Simulation summary

r2SCAN+rVV10 gives polar orthorhombic (Pca21) HfO2 with Al on 3.12% of the cation sites and H on 1.56% of the anion sites (unstressed, a single quasi-random Hf31AlO63H supercell, uniform P reversal in which polar and spacer layers trade places) (remark: another path to the same state is lower) a volume per cation site (TS) of 34.90 Å³ and a calculated Eg (at the transition state) of 5.07 eV.
harmonic transition-state theory on optB88-vdW//rev-vdW-DF2 predicts that the reaction Ir(EtCp)(cod)* → Ir(cyclo[CH2CH2CHCHCH2CHCHCH])(EtCp)* + H* on Ir(100) (cod: 1,5-cyclooctadiene) (remark: the same calculation in rev-vdW-DF2 missed its lab check on barriers) has a decadic logarithm of the forward rate coefficient in s⁻¹ at 200 °C of 8.2, a decadic logarithm of the forward rate coefficient in s⁻¹ at 300 °C of 9.0, a decadic logarithm of the forward rate coefficient in s⁻¹ at 400 °C of 9.6 and a log10 γ at 300 °C, γ = reaction probability per gas-surface collision of 0.0.
r2SCAN ΔSCF predicts that La on the Zr site adjacent to Al on the Zr site in ordered Hf0.5Zr0.5O2 (Pc) (polar orthorhombic phase, Hf and Zr in alternate (001) planes, charge -2, atom: Al with 5 O at 1.83 to 2.12 Å, part of the defect) (remark: such values missed their lab check, which had only other elements) has an Al 2p core-level shift with respect to Al_Hf in the -1 charge state of -0.23 eV, an initial-state component of the Al 2p XPS chemical shift, referenced to aluminum substituting for hafnium in the -1 charge state of -0.27 eV and a final-state contribution to the Al 2p core-level shift relative to Al on the Hf site in charge state -1 of 0.04 eV.
r²SCAN predicts that Li diffusion via vacancies in Mo3Al (Pm-3n) (occupying the Mo lattice site, associated with a missing Mo atom) has a net Bader charge of the Li atom in the transition state of 0.82 e, a transition-state lithium magnetic moment of 0 μ_B, a transition-state relaxation volume of -1.7 Å³, a nearest lithium-molybdenum distance at the transition state of 2.49 angstrom and a nearest lithium-aluminum distance at the transition state of 2.59 angstrom.
r²SCAN predicts that an O atom (neighbours Ga at 1.84 Å (which has 4 O), Zn at 1.87 Å (3 O), Zn at 1.90 Å (3 O); 3.25 Å from the defect) at an O vacancy with one H 2.5 Å away (charge -1; as H on metal; the missing O was bonded to 1 In and 2 Zn; the metals nearest to the vacant site are Zn at 1.2 Å, In at 1.9 Å, Zn at 2.8 Å, Ga at 3.1 Å and Ga at 3.4 Å) in amorphous InGaZnO4 with a low mass density of 5.24 g cm⁻³ (remark: such values missed their lab check; a learned potential made the glass; metals trap two of the electrons, and in HSE06 such forms are almost never as stable as charge +1) has a ¹⁷O QCC (C_Q) of 5.34 MHz and an asymmetry parameter η of the electric field gradient tensor of 0.24.
HSE gives F on Se's site in free-standing monolayer SnSe (puckered) (remark: one charge is never the lowest in HSE06 (negative U); such values missed their lab check) a (+1/0) defect level above the top of the valence band of 1.24 eV, a (+1/0) defect level below the bottom of the conduction band of 0.36 eV, an ε(+1/0) − E_vac of -3.54 eV, a (0/-1) defect level above the top of the valence band of 0.98 eV, a (0/-1) defect level below the bottom of the conduction band of 0.62 eV and an ε(0/-1) − E_vac of -3.79 eV.
RPBE ΔSCF on r2SCAN+rVV10 geometries predicts that a Cl atom (bonded to Hf) of intact adsorbed HfCl4 on pristine Pt(111) (adsorbed at an areal density of 0.94/nm²) (remark: its lab check passed, but had no case like this; a charge-transfer final state, so the main line may lie higher) has a Cl 2p3/2 BE (vs. EF, one-point calibration to experiment) of 198.11 eV.
r2SCAN+rVV10//rev-vdW-DF2 gives the reaction Si2H6* → SiH3SiH2* + H* on Co/Si-terminated CoSi(100) precovered with 8.5 Cl per nm² (1.17 nm² cell) (remark: not checked against measurements; the surface itself rearranges; it may split as it lands; the layer rearranges into a higher form than its reference, and a lower one may exist; the slab's lower magnetic state isn't used) a reaction energy with each species adsorbed separately of 0.27 eV.